{"compound": "Te2TlY", "space_group": "R-3m, rhombohedral", "method": "r2SCAN", "bulk modulus [GPa]": 34}
{"compound": "CoCr4MnO8", "space_group": "F-43m, cubic", "method": "r2SCAN+U", "bulk modulus [GPa]": 192}
{"compound": "Li4InGa3Te8", "space_group": "P-4", "method": "r2SCAN+rVV10", "bulk modulus [GPa]": 30}
{"compound": "B2GeO6Zn", "space_group": "R-3, rhombohedral", "method": "r2SCAN", "bulk modulus [GPa]": 186}
{"compound": "InSbSe6Si2", "space_group": "P-31c, trigonal", "method": "r2SCAN+rVV10", "bulk modulus [GPa]": 30}
{"compound": "In5Li5Ni3O15Zn2", "space_group": "Imm2, orthorhombic", "method": "r2SCAN", "bulk modulus [GPa]": 142}
{"compound": "MgIn3Sb3Te", "space_group": "R3m", "method": "r2SCAN+rVV10", "bulk modulus [GPa]": 41}
{"compound": "CuSiY", "space_group": "P63/mmc, hexagonal", "method": "r2SCAN", "bulk modulus [GPa]": 101}
{"compound": "BaGe2Sb2", "space_group": "P42mc, tetragonal", "method": "r2SCAN", "bulk modulus [GPa]": 40}
{"compound": "BaCoHf4K3O12", "space_group": "P3m1, trigonal", "method": "r2SCAN+rVV10", "bulk modulus [GPa]": 138}
{"compound": "BPH4", "space_group": "P31", "method": "r2SCAN+rVV10", "bulk modulus [GPa]": 8}
{"compound": "Ti2Mo2C3", "space_group": "R-3m", "method": "r2SCAN", "bulk modulus [GPa]": 276}
{"compound": "Bi2LiSbSn", "space_group": "R-3m, rhombohedral", "method": "r2SCAN+rVV10", "bulk modulus [GPa]": 36}
{"compound": "YThBi3Te", "space_group": "P4/nmm", "system": "no spin", "method": "r2SCAN+rVV10", "bulk modulus [GPa]": 68}
{"compound": "BiGaO5Y2", "space_group": "P-6m2, hexagonal", "method": "r2SCAN", "bulk modulus [GPa]": 140}
{"compound": "LaNiP2Ru", "space_group": "I-4m2, tetragonal", "method": "r2SCAN", "bulk modulus [GPa]": 118}